LDA predicts that SrCaAu2Ga2 (space group #164) has a N(E) within ~0.2 eV of EF of 0.587 states/eV per atom.